Calculated properties

(2×2) reconstruction of clean InAs(111)B, neutral Zn atom on In's site, 1.92 nm² cell by r²SCAN+rVV10 -> mean length of the Zn atom's bonds to the host (in the second atomic layer) 2.44 Å, mean length of the Zn atom's bonds to the host (in the fourth atomic layer) 2.48 Å, mean length of the Zn atom's bonds to the host (in the sixth atomic layer) 2.45 Å